DFT results

Task: estimate the DFT-r2SCAN result for SrZnAl2S5 in P2_1, monoclinic.
Answer: volume 22.6 Å³ per atom

Task: estimate the DFT-r2SCAN result for AuInHfO5 in P2_1, monoclinic.
Answer: volume 12.6 Å³ per atom

Q: What does DFT-r2SCAN give for Ra2BaIrO6 in C2/m, monoclinic?
A: The volume is 17.4 Å³ per atom.

Task: estimate the r2SCAN+rVV10 result for AuRhGe2S6 in Pbcn, orthorhombic.
Answer: volume 19.9 Å³ per atom